When La at the Hf position (13-fold site) in Hf$_{5}$Te$_{4}$ (I4/m, tetragonal) (doped with 6.67% lanthanum) is calculated with HSE, the DOS within ~0.4 eV of E$_{F}$ is 0.471 states/eV per atom.